DFT results

* ordered Ga0.5Al0.5As0.5P0.5 (P-4m2, tetragonal), 4 + 4 superlattice: GLLB-SC calculated electronic band gap 2.1 eV
* ordered Mo0.5W0.5GeSi (P4mm, tetragonal), 2 + 2 superlattice: TPSS calculated electronic band gap 0.0 eV
* WO3 (Pm-3m): HSE06@PBE calculated electronic band gap 2.2 eV; vs measured: WO3 (P21/c): band gap = 2.76 eV
* YCl, 2D sheet, two layers, turned 180°, Cl over Y: PBE+D3(BJ) calculated electronic band gap 0.0 eV
* CdF2, 2D sheet, two layers, turned 180°, F over F: SCAN calculated electronic band gap 4.1 eV
* Na2MgGeO4 (C2/m, monoclinic): mBJ calculated electronic band gap 5.2 eV
* ordered PbS0.5Se0.25Te0.25 (Pm, monoclinic): HSE06 calculated electronic band gap 0.5 eV
* Ta2SnPbS4 (P-3m1, trigonal), 1 + 1 superlattice: rSCAN calculated electronic band gap 0.0 eV
* AlInGaSb3 (Pmn2_1, orthorhombic), 2 + 2 superlattice: PBE calculated electronic band gap 0.0 eV
* HfCoNi (P-4m2, tetragonal), 2 + 2 superlattice: PBE calculated electronic band gap 0.0 eV
* GaAlSb2 (Cm): HSE06@PBE calculated electronic band gap 1.2 eV
* CuAuAgIn (P4/mmm, tetragonal), 2 + 2 superlattice: PBEsol calculated electronic band gap 0.0 eV